Simulation summary

Task: estimate the DFT-r2SCAN result for As on P's site in zinc-blende GaP [F-43m] (neutral).
Answer: As-Ga bond length (4 nearest Ga atoms) 2.43 angstrom and As–Ga bond-stretching stiffness for each of the 4 Ga atoms closest to As 6.6 eV/Å²

Q: What does DFT-HSE06 give for substitutional arsenic on the nitrogen site (As_N) in gallium mononitride (GaN) (charge +1, 1 unpaired electron) (remark: rough, as its electronic state depends on the k-points)?
A: The d(As–Ga) to the closest Ga atom is 2.28 angstrom, the As–Ga stretching force constant for the nearest Ga atom is 11.7 eV/Å², the d(As–Ga) for the 2nd closest Ga atom is 2.28 angstrom, the As–Ga stretching force constant for the 2nd nearest Ga atom is 10.6 eV/Å², the d(As–Ga) for the 3rd–4th nearest Ga atoms is 2.29 angstrom and the spring constant for stretching between arsenic and the 3rd to 4th closest gallium atoms is 8.6 eV/Å².